[PBEsol] cubic Ru in Fm-3m, tensile loading in the [210] direction, uniaxial stress state (remark: past the first instability in r2SCAN): true stress in tension at 20% strain = 36.9 GPa
[PBEsol] cubic NZr in Fm-3m, [111] tensile test at a constant confining pressure of 8 GPa, other stresses relaxed, stress and strain measured from the hydrostatically compressed state (remark: past the first instability in r2SCAN): true stress in tension at 37.5% strain = 101.0 GPa, true stress in tension at 40% strain = 102.9 GPa, true stress in tension at 42.5% strain = 103.4 GPa, true stress in tension at 45% strain = 102.3 GPa, true stress in tension at 47.5% strain = 99.7 GPa
[r2SCAN] cubic NNb in Fm-3m, [100] tensile test at a constant confining pressure of 4 GPa, other stresses relaxed, stress and strain measured from the hydrostatically compressed state (remark: in r2SCAN the structure is unstable, or nearly so, even before it's strained): true stress in tension at 1% strain = 6.41 GPa, true stress in tension at 2.5% strain = 14.3 GPa, true stress in tension at 5% strain = 23.7 GPa, true stress in tension at 7.5% strain = 28.9 GPa, true stress in tension at 10% strain = 32.2 GPa, true stress in tension at 12.5% strain = 33.1 GPa
[r2SCAN] hexagonal BN in P63mc, wurtzite, uniaxial tension along [0001], all other stress components relaxed: true stress in tension at 1% strain = 10.1 GPa, true stress in tension at 2.5% strain = 23.7 GPa, true stress in tension at 5% strain = 41.7 GPa, true stress in tension at 7.5% strain = 52.8 GPa, true stress in tension at 8.8% strain = 54.1 GPa, true stress in tension at 10% strain = 53.4 GPa
[r2SCAN] InP in F-43m, ordered alloy with magnesium at a site fraction x = 1/8 on the indium sublattice, electrically neutral F-43m cell of In7MgP8, tensile test along [111], fully relaxed apart from the imposed strain: true stress in tension at 1% strain = 0.84 GPa, true stress in tension at 2.5% strain = 2.14 GPa, true stress in tension at 5% strain = 4.41 GPa, true stress in tension at 7.5% strain = 6.73 GPa, true stress in tension at 10% strain = 8.92 GPa, true stress in tension at 12.5% strain = 10.8 GPa
[RPBE] cubic AlCo in Pm-3m, stretched along [111] with all other stress components relaxed to a constant 2 GPa hydrostatic tension, stress and strain in excess of their hydrostatic values: true stress in tension at 30% strain = 24.0 GPa, true stress in tension at 32.5% strain = 23.5 GPa
[PBEsol] cubic Al2Pt in Fm-3m, fluorite structure, uniaxial tension along [210], all other stress components relaxed: true stress in tension at 1% strain = 1.10 GPa, true stress in tension at 2.5% strain = 2.75 GPa, true stress in tension at 5% strain = 5.61 GPa, true stress in tension at 7.5% strain = 8.25 GPa
[r2SCAN] InAs in F-43m, in uniaxial strain normal to (110), lateral lattice held: true stress in tension at 1.2% strain = 1.18 GPa, true stress in tension at 3% strain = 2.85 GPa, true stress in tension at 6% strain = 5.25 GPa, true stress in tension at 9% strain = 7.21 GPa, true stress in tension at 12% strain = 8.74 GPa, true stress in tension at 15% strain = 9.89 GPa